First-principles data

Calculations on CdHgZnS3 (space group P3m1, trigonal) (+2% (0001) biaxial strain) with GGA-PBE (remark: without LO-TO splitting) yield a highest zone-center phonon frequency of 300 cm⁻¹.
With PET-MAD-S 1.6 (machine-learned potential), we obtain for Cd5Zn5S2Se8 (space group Cm, monoclinic) a formation energy of -0.82 eV per atom.
With PET-OMat-S (machine-learned potential), we obtain for AlIn3O6 (space group R3) (+0.8% biaxial strain in the (0001) plane) a volume of 12.1 Å³ per atom.
With r²SCAN, we obtain for NbCrCN (space group P3m1) (+1% biaxial strain in the (11-20) plane) a volume of 9.8 Å³ per atom.
With r²SCAN, we obtain for Li2TaNbO6 (space group P4/mmm, tetragonal) a volume of 12.2 Å³ per atom.
With MACE-MPA-0+D3(BJ) (machine-learned potential), we obtain for LaPbAlTiO6 (space group F-43m, cubic) (uniaxial strain ∥ [001]: +1%) an energy relative to the unstrained cell of 0.813 meV/atom and a uniaxial stress, positive in tension of 2.225 GPa.
Calculations on a sheet of SnCuO2 (+2.4% uniaxial strain in its plane, at right angles to a shortest lattice vector) with revPBE+D3(BJ)+U (remark: doubtful) yield a density of states within about 0.2 eV of the Fermi level of 0.340 states/eV per atom.
With GGA-PBEsol, we obtain for NaLiTa2Se6 (space group R32, rhombohedral) a volume of 22.7 Å³ per atom.
With LDA, we obtain for Sn3N4 (space group I-43d) (remark: doubtful: the gap is so narrow that the bands may be inverted) a hole mass (harmonic mean over directions) of 1.920 m_e.
Calculations on magnesium fluorozirconate (space group Fm-3m, cubic) (at 20 GPa) with HSE06@PBE yield a theoretical band gap of 10.14 eV.
With GGA-PBE, we obtain for LaCuPCl (space group R3m, rhombohedral) a formation energy of -0.96 eV per atom.
With r²SCAN, we obtain for Zn5SSe3Te (space group Imm2, orthorhombic) (remark: doubtful) a hole mass (harmonic mean over directions) of 0.318 m_e.
With PET-OMAD-S (machine-learned potential), we obtain for InGa2AlSb4 (space group R3m, rhombohedral) a volume of 30.2 Å³ per atom.
With PW91, we obtain for Ga3AlP3As (space group R3m, rhombohedral) (-3% (11-20) biaxial strain) a mean electron effective mass of 0.36 electron masses.
With vdW-DF-cx, we obtain for AsTaF8 (space group Cmmm, orthorhombic) (at 1.5 GPa) a theoretical band gap of 2.51 eV.
With MACE-MPA-0 (machine-learned potential), we obtain for Nb4CN3 (space group Imm2, orthorhombic) (+3.6% [010] uniaxial strain, lateral dimensions fixed) an energy relative to the unstrained cell of 27.55 meV/atom and a uniaxial stress, positive in tension of 21.28 GPa.